Simulation summary

Within DFT (PBEsol), cubic InB₃N₄ in P4̄3m, cubic is found to have an enthalpy of mixing ΔH_mix from the F4̄3m end members BN and InN of 700.7 meV atom⁻¹.